DFT-PBEsol gives tetragonal Mn₂Co₄AlGe in #123 a D(E) averaged from about 0.2 eV below to about 0.2 eV above EF of 0.402 states/eV per atom, a spin polarization ratio near the Fermi energy of 94.50 % and a largest on-site spin moment of 2.720 μB.